Calculated properties

## zinc(II) oxide, diffusion of interstitial gold, path: the lowest for long-range travel, charge +1
r²SCAN results
remark: a rival form or path lies close; it may have changed its form; not checked against measurements
migration energy at +2% biaxial strain in the (001) plane: 0.976 eV